With r2SCAN, with independent particles, we obtain for TmCu4Ag (F-43m) (gap: HSE06, wavelength: 225, period: 100, width: 30, height: 150) a film's refractive index n at 225 nm of 1.66 and a film's extinction coefficient k at 225 nm of 1.87.
With r2SCAN with the gap of HSE06, with independent particles, we obtain for CaC2-type SrC2 (gap: HSE06, wavelength: 225, period: 100, width: 30, height: 150) a film's refractive index n at 225 nm of 2.20 and a film's extinction coefficient k at 225 nm of 0.34.